First-principles data

Calculations on a vacuum-separated HfO2 (001) slab containing 2 cation planes and constructed from the tetragonal structure (space group P42/nmc) (indexed with a = 3.6 Å, b = 3.6 Å, c = 5.2 Å, 2 × (O → 2 F) per 25 Å² surface cell on each side) with LDA on r²SCAN+rVV10 geometries (remark: not checked against measurements) yield an energy of the crystal that it was cut from relative to the bulk monoclinic (P21/c) phase of 114.6 meV per cation.
With one-shot HSE06 on r²SCAN+rVV10 orbitals and geometries, we obtain for a vacuum-separated ZrO2 (100) slab containing 6 cation planes and constructed from the nonpolar orthorhombic structure (space group Pbcn) (indexed to lattice parameters 5.0, 5.6 and 5.2 Å, clean slab with relaxed in-plane lattice vectors, areas of the bulk-truncated slab) (remark: not checked against measurements) an energy of the crystal that it was cut from relative to the bulk monoclinic (P21/c) phase of 108.6 meV per cation.
With one-shot HSE06 on r²SCAN+rVV10 orbitals and geometries, we obtain for a vacuum-separated Hf0.5Zr0.5O2 (110) slab containing 2 cation planes and constructed from the tetragonal structure (space group P42/nmc) (indexed on a 3.6 × 3.6 × 5.2 Å cell, Hf and Zr in alternate planes, in-plane lattice relaxed, with areas as cut, bare, held to its symmetry) (remark: not checked against measurements) an energy of the crystal that it was cut from relative to the bulk monoclinic (P21/c) phase of 125.9 meV per cation.